{"formula": "HI* + F* → HF* + I* on Ru(0001) (11.8 F/nm² precoverage)", "case": "surface cell area 1.02 nm²", "xc": "RPBE//rev-vdW-DF2", "remark": "the barrier may be far too high, as the top wasn't joined to the reactant; a lower path, on which other bonds change too, may exist; no saddle, as the path falls straight to the products", "energy of the proposed path's top above the separately adsorbed reactants [eV]": 0.60}